First-principles data

tetragonal AgCd2InS4 (space group I-4) by HSE06 -> calculated band gap 1.72 eV
orthorhombic K2B2S5 (space group Aea2) by HSE06 -> calculated band gap 3.77 eV
rhombohedral CuBe2AlO4 (space group R-3m) by r²SCAN+U -> calculated band gap 3.20 eV
rhombohedral Sr2As (space group R-3m) by optB86b-vdW -> calculated band gap 0.00 eV
triclinic B9C2N9 (space group P1) by rev-vdW-DF2 -> calculated band gap 2.66 eV
HfTi3OsIr3Sb4 (space group R3m) by r2SCAN -> calculated band gap 0.00 eV
tetragonal BePtS2 (space group P-4m2) by HSE06 -> calculated band gap 2.30 eV
normal spinel MgIn2O4 by HSE06 -> calculated band gap 3.54 eV
hexagonal Pt2Te3 (space group P63/mmc) by r²SCAN+D4 -> calculated band gap 0.00 eV
orthorhombic BiMgCdAlTe2 (space group Imm2) by HSE06 -> calculated band gap 0.50 eV
monoclinic ordered PrI0.5Br0.5Cl2 (space group Pm) by HSE06 (remark: 4f levels left out) -> calculated band gap 4.46 eV
orthorhombic CdAsP (space group I212121) by HSE06 -> calculated band gap 1.15 eV